Computed values

- wurtzite zinc oxide [P6_3mc], missing Zn atom adjacent to a substitutional Ag impurity at the Zn site (V_{Zn}–Ag_{Zn}), charge state -2, total spin 1/2, point group approx. Cs: DD-PBE0 on HSE06 geometries total net spin on silver atoms 0.45 electrons, total net spin on oxygen atoms 0.53 electrons, total net spin on zinc atoms 0.02 electrons